DFT results

crystal; system; method; remark; ΔE_rxn (species adsorbed separately) [eV]
the reaction CH2CHCCH2O* + O* → CHCHCCH2O* + OH* on Ru(10-15); -; r2SCAN+rVV10//rev-vdW-DF2; not checked against measurements; 0.00
bond-breaking step MoF2* → MoF* + F* on fluorine-precovered molybdenum (110), 3.6 F nm⁻²; 1.12 nm² cell; RPBE//rev-vdW-DF2; this method puts whole depositions too far uphill; 0.04